First-principles data

Q: What does r²SCAN give for Ru3PdAl4 (Pmmm)?
A: The Ru 4d electron count per atom (filled states) is 7.7, the mean energy of the filled ruthenium 4d states measured from the Fermi level is -2.07 eV, the Pd 4d electron count per atom (filled states) is 9.3, the mean energy of the filled palladium 4d states measured from the Fermi level is -3.90 eV, the Al 3p electron count per atom (filled states) is 2.0 and the mean energy of the filled aluminum 3p states measured from the Fermi level is -3.82 eV.

Task: estimate the r2SCAN+rVV10 result for Pr2Co2I (P63/mmc).
Answer: Pr 5d electron count per atom (filled states) 2.4, mean energy of the filled praseodymium 5d states measured from the Fermi level -2.40 eV, Co 3d electron count per atom (filled states) 7.7, mean energy of the filled cobalt 3d states measured from the Fermi level -2.63 eV, I 5p electron count per atom (filled states) 5.3 and mean energy of the filled iodine 5p states measured from the Fermi level -5.19 eV

Q: What does r²SCAN give for ScTiIrZn (F-43m)?
A: The Sc 3d electron count per atom (filled states) is 2.0, the mean energy of the filled scandium 3d states measured from the Fermi level is -2.59 eV, the Ti 3d electron count per atom (filled states) is 3.0, the mean energy of the filled titanium 3d states measured from the Fermi level is -1.99 eV, the Ir 5d electron count per atom (filled states) is 8.0 and the mean energy of the filled iridium 5d states measured from the Fermi level is -3.29 eV.

Task: estimate the r2SCAN+rVV10 result for Ge2O3 (R-3).
Answer: Ge 4s electron count per atom (filled states) 1.1, band center ε_4s − E_VBM of occupied Ge states -6.33 eV, Ge 4p electron count per atom (filled states) 1.1, band center ε_4p − E_VBM of occupied Ge states -4.76 eV, O 2p electron count per atom (filled states) 5.0 and band center ε_2p − E_VBM of occupied O states -4.47 eV

Task: estimate the r²SCAN result for La2CoCu (P4/mmm).
Answer: La 5d electron count per atom (filled states) 2.4, mean energy of the filled lanthanum 5d states measured from the Fermi level -1.96 eV, La 4f electron count per atom (filled states) 0.2, mean energy of the filled lanthanum 4f states measured from the Fermi level -1.40 eV, Co 3d electron count per atom (filled states) 7.8 and mean energy of the filled cobalt 3d states measured from the Fermi level -1.98 eV

Q: What does r²SCAN give for Au4In3Sb (Pmm2)?
A: The Au 5d electron count per atom (filled states) is 9.6, the mean energy of the filled gold 5d states measured from the Fermi level is -4.99 eV, the In 5s electron count per atom (filled states) is 1.4, the mean energy of the filled indium 5s states measured from the Fermi level is -5.20 eV, the In 5p electron count per atom (filled states) is 2.0 and the mean energy of the filled indium 5p states measured from the Fermi level is -3.93 eV.

Q: What does r2SCAN+rVV10 give for H2SeO3 (P212121)?
A: The H 1s electron count per atom (filled states) is 0.4, the band center ε_1s − E_VBM of occupied H states is -6.82 eV, the Se 4p electron count per atom (filled states) is 2.1, the band center ε_4p − E_VBM of occupied Se states is -4.79 eV, the O 2p electron count per atom (filled states) is 4.9 and the band center ε_2p − E_VBM of occupied O states is -2.98 eV.

Task: estimate the r²SCAN result for TlAcF4 (I41/amd).
Answer: Ac 5f electron count per atom (filled states) 0.4, band center ε_5f − E_VBM of occupied Ac states -2.88 eV, F 2p electron count per atom (filled states) 5.5 and band center ε_2p − E_VBM of occupied F states -2.63 eV

Task: estimate the r²SCAN result for RbHSO4 (P21/c).
Answer: O 2p electron count per atom (filled states) 4.9 and band center ε_2p − E_VBM of occupied O states -2.72 eV

Q: What does r2SCAN+rVV10 give for C4H20MnN4Te2 (C2/c)?
A: The N 2p electron count per atom (filled states) is 3.9, the band center ε_2p − E_VBM of occupied N states is -6.63 eV, the H 1s electron count per atom (filled states) is 0.5, the band center ε_1s − E_VBM of occupied H states is -6.91 eV, the Mn 3d electron count per atom (filled states) is 5.2 and the band center ε_3d − E_VBM of occupied Mn states is -2.58 eV.

Task: estimate the r2SCAN+U result for Sr2CrF8 (C2/m).
Answer: Cr 3d electron count per atom (filled states) 3.6, band center ε_3d − E_VBM of occupied Cr states -3.40 eV, F 2p electron count per atom (filled states) 5.6 and band center ε_2p − E_VBM of occupied F states -2.58 eV

Q: What does r²SCAN give for hexagonal La2O2S (P-3m1)?
A: The La 5d electron count per atom (filled states) is 1.3, the band center ε_5d − E_VBM of occupied La states is -2.13 eV, the La 4f electron count per atom (filled states) is 0.2, the band center ε_4f − E_VBM of occupied La states is -1.30 eV, the O 2p electron count per atom (filled states) is 4.7 and the band center ε_2p − E_VBM of occupied O states is -1.91 eV.

Task: estimate the r²SCAN result for Ca2AuZn (P21/m).
Answer: Au 5d electron count per atom (filled states) 9.8, mean energy of the filled gold 5d states measured from the Fermi level -4.88 eV, Zn 3d electron count per atom (filled states) 10 and mean energy of the filled zinc 3d states measured from the Fermi level -7.55 eV

Q: What does r²SCAN give for HfMo2Ga2 (P4/mbm)?
A: The Ga 4p electron count per atom (filled states) is 2.2 and the mean energy of the filled gallium 4p states measured from the Fermi level is -3.51 eV.

Task: estimate the r²SCAN result for Li2ScIrO6 (P21/c).
Answer: Sc 3d electron count per atom (filled states) 1.2, mean energy of the filled scandium 3d states measured from the Fermi level -3.34 eV, Ir 5d electron count per atom (filled states) 5.8, mean energy of the filled iridium 5d states measured from the Fermi level -5.75 eV, O 2p electron count per atom (filled states) 4.9 and mean energy of the filled oxygen 2p states measured from the Fermi level -2.99 eV

Task: estimate the r²SCAN result for dilead silicate (C2/c).
Answer: Pb 6s electron count per atom (filled states) 1.8, band center ε_6s − E_VBM of occupied Pb states -5.71 eV, Pb 6p electron count per atom (filled states) 1.1, band center ε_6p − E_VBM of occupied Pb states -2.90 eV, Si 3p electron count per atom (filled states) 0.9 and band center ε_3p − E_VBM of occupied Si states -5.11 eV

Task: estimate the r²SCAN result for CuInGa3 (P21/m).
Answer: Cu 3d electron count per atom (filled states) 9.7, mean energy of the filled copper 3d states measured from the Fermi level -3.91 eV, In 5s electron count per atom (filled states) 1.2, mean energy of the filled indium 5s states measured from the Fermi level -4.65 eV, In 5p electron count per atom (filled states) 1.7 and mean energy of the filled indium 5p states measured from the Fermi level -4.15 eV

Task: estimate the r²SCAN result for K2Mg5In3 (I4/mmm).
Answer: K 3p electron count per atom (filled states) 6.0, mean energy of the filled potassium 3p states measured from the Fermi level -15.25 eV, In 5s electron count per atom (filled states) 1.7, mean energy of the filled indium 5s states measured from the Fermi level -5.35 eV, In 5p electron count per atom (filled states) 3.3 and mean energy of the filled indium 5p states measured from the Fermi level -1.69 eV

Q: What does r²SCAN give for RbK2LaF6 (R3)?
A: The Rb 4p electron count per atom (filled states) is 6.0, the band center ε_4p − E_VBM of occupied Rb states is -6.64 eV, the K 3p electron count per atom (filled states) is 6.0, the band center ε_3p − E_VBM of occupied K states is -9.36 eV, the La 5d electron count per atom (filled states) is 1.0 and the band center ε_5d − E_VBM of occupied La states is -1.11 eV.

Q: What does r2SCAN+U give for FeAm3O6 (Cmc21)?
A: The O 2p electron count per atom (filled states) is 4.8 and the band center ε_2p − E_VBM of occupied O states is -4.31 eV.

Task: estimate the r²SCAN result for CaPd7Ge2 (I4/mmm).
Answer: Pd 4d electron count per atom (filled states) 9.4, mean energy of the filled palladium 4d states measured from the Fermi level -2.99 eV, Ge 4s electron count per atom (filled states) 1.4, mean energy of the filled germanium 4s states measured from the Fermi level -9.55 eV, Ge 4p electron count per atom (filled states) 2.7 and mean energy of the filled germanium 4p states measured from the Fermi level -4.26 eV

Q: What does r²SCAN give for SrRhIrGa2 (I-4m2)?
A: The Rh 4d electron count per atom (filled states) is 8.5, the mean energy of the filled rhodium 4d states measured from the Fermi level is -2.39 eV, the Ir 5d electron count per atom (filled states) is 8.2, the mean energy of the filled iridium 5d states measured from the Fermi level is -2.61 eV, the Ga 4s electron count per atom (filled states) is 1.2 and the mean energy of the filled gallium 4s states measured from the Fermi level is -6.97 eV.

Q: What does r2SCAN+rVV10 give for IrBi2 (Pnnm)?
A: The Ir 5d electron count per atom (filled states) is 8.2, the mean energy of the filled iridium 5d states measured from the Fermi level is -2.48 eV, the Bi 6s electron count per atom (filled states) is 1.8, the mean energy of the filled bismuth 6s states measured from the Fermi level is -11.01 eV, the Bi 6p electron count per atom (filled states) is 3.1 and the mean energy of the filled bismuth 6p states measured from the Fermi level is -3.05 eV.

Task: estimate the r2SCAN+U result for rhombohedral bismuth iron oxide.
Answer: Bi 6s electron count per atom (filled states) 1.8, band center ε_6s − E_VBM of occupied Bi states -8.35 eV, Bi 6p electron count per atom (filled states) 1.3, band center ε_6p − E_VBM of occupied Bi states -3.58 eV, Fe 3d electron count per atom (filled states) 5.7 and band center ε_3d − E_VBM of occupied Fe states -5.51 eV

Task: estimate the r²SCAN result for HfZr2Ni3PdAs4 (Pm).
Answer: Hf 5d electron count per atom (filled states) 3.2, mean energy of the filled hafnium 5d states measured from the Fermi level -3.23 eV, Zr 4d electron count per atom (filled states) 3.1, mean energy of the filled zirconium 4d states measured from the Fermi level -3.02 eV, Ni 3d electron count per atom (filled states) 8.9 and mean energy of the filled nickel 3d states measured from the Fermi level -2.13 eV

Task: estimate the r²SCAN result for ZrAs8O18 (C2/c).
Answer: Zr 4d electron count per atom (filled states) 1.7, band center ε_4d − E_VBM of occupied Zr states -3.99 eV, As 4s electron count per atom (filled states) 1.0, band center ε_4s − E_VBM of occupied As states -7.48 eV, As 4p electron count per atom (filled states) 1.4 and band center ε_4p − E_VBM of occupied As states -4.54 eV

Q: What does r²SCAN give for Y2CoPt4Ga3 (P-4m2)?
A: The Ga 4s electron count per atom (filled states) is 1.2, the mean energy of the filled gallium 4s states measured from the Fermi level is -7.26 eV, the Ga 4p electron count per atom (filled states) is 2.4 and the mean energy of the filled gallium 4p states measured from the Fermi level is -3.64 eV.

Q: What does r²SCAN give for BaNi2As4 (Immm)?
A: The Ba 5p electron count per atom (filled states) is 6.0, the mean energy of the filled barium 5p states measured from the Fermi level is -14.10 eV, the Ni 3d electron count per atom (filled states) is 8.9, the mean energy of the filled nickel 3d states measured from the Fermi level is -2.27 eV, the As 4s electron count per atom (filled states) is 1.7 and the mean energy of the filled arsenic 4s states measured from the Fermi level is -11.64 eV.

Q: What does r²SCAN give for Ti4C3 (C2/m)?
A: The Ti 3d electron count per atom (filled states) is 2.8, the mean energy of the filled titanium 3d states measured from the Fermi level is -2.57 eV, the C 2p electron count per atom (filled states) is 3.4 and the mean energy of the filled carbon 2p states measured from the Fermi level is -3.41 eV.

Q: What does r²SCAN give for Ba2Mg5Zn4 (C2/m)?
A: The Ba 5p electron count per atom (filled states) is 6.0, the mean energy of the filled barium 5p states measured from the Fermi level is -14.09 eV, the Zn 3d electron count per atom (filled states) is 10 and the mean energy of the filled zinc 3d states measured from the Fermi level is -7.48 eV.

Task: estimate the r2SCAN+rVV10 result for Ba4CaLa3Te8 (R-3m).
Answer: Ba 5p electron count per atom (filled states) 6.0, mean energy of the filled barium 5p states measured from the Fermi level -14.64 eV, La 5d electron count per atom (filled states) 2.1, La 4f electron count per atom (filled states) 0.2, mean energy of the filled lanthanum 4f states measured from the Fermi level -2.62 eV and Te 5s electron count per atom (filled states) 1.7

Task: estimate the r2SCAN+U result for dicesium neptunate (I4/mmm).
Answer: Cs 5p electron count per atom (filled states) 5.9, band center ε_5p − E_VBM of occupied Cs states -7.29 eV, Np 6d electron count per atom (filled states) 1.7, band center ε_6d − E_VBM of occupied Np states -3.13 eV, Np 5f electron count per atom (filled states) 3.6 and band center ε_5f − E_VBM of occupied Np states -1.47 eV